crystal	symmetry	system	theory	remark	result
GaAlN2	R3m	+1.5% uniaxial strain along [11-20]	SevenNet-0+D3(BJ) (machine-learned potential)	-	E_strain 1.884 meV/atom; uniaxial tensile stress (negative in compression) 3.701 GPa
RuNiCl6	-	nanosheet, isotropic in-plane strain of -0.5%	GGA-PBEsol	-	E_strain 0.599 meV/atom; mean normal membrane stress (tension positive) -0.307 N/m
hexagonal-diamond Ge	P6_3/mmc	under uniaxial strain of +2.4% in the [11-20] direction, other dimensions fixed	AM05	-	E_strain 5.012 meV/atom; uniaxial tensile stress (negative in compression) 2.885 GPa
TiO2	P3_121	biaxially strained by +1% in the (0001) plane	GGA-PBEsol	-	E_strain 0.693 meV/atom; mean in-plane normal stress in the tension-positive convention 0.678 GPa
Ba2Ag2PBi	P-6m2	+0.75% biaxial strain in the (11-20) plane	GGA-PBEsol	-	E_strain 0.749 meV/atom; mean in-plane normal stress in the tension-positive convention 0.548 GPa
MnCoNi6	P4/mmm	ε_[110] = -1%, uniaxial	MEAM (force field)	-	E_strain 0.819 meV/atom; uniaxial tensile stress (negative in compression) -2.394 GPa
Ge2As2STe4	R3m	+2% equibiaxial strain in (0001), other strain components zero	DFT-LDA	-	E_strain 7.915 meV/atom; mean in-plane normal stress in the tension-positive convention 2.396 GPa
RuO2	P42/mnm	+2.4% biaxial strain in the (001) plane, other dimensions held	GGA-PBEsol	doubtful	E_strain 19.57 meV/atom
ordered Ga0.6Al0.4P0.2As0.8	R3m	ε_[0001] = +2%, uniaxial	MACE-MPA-0+D3(BJ) (machine-learned potential)	-	E_strain 3.473 meV/atom; uniaxial tensile stress (negative in compression) 2.492 GPa
ordered BaZr0.5Ti0.5O3	P4/mmm	-2.25% equibiaxial strain in (001), other strain components zero	GGA-PBE	-	E_strain 18.98 meV/atom; mean in-plane normal stress in the tension-positive convention -9.872 GPa
Cd5S3Se2	R3m	+3% biaxial strain in the (0001) plane, other dimensions held	PET-MAD-S 1.6 (machine-learned potential)	-	E_strain 17.90 meV/atom; mean in-plane normal stress in the tension-positive convention 3.339 GPa
MoO3	Cmcm	biaxially strained by +2% in the (010) plane	rev-vdW-DF2	-	E_strain 12.34 meV/atom; mean in-plane normal stress in the tension-positive convention 7.914 GPa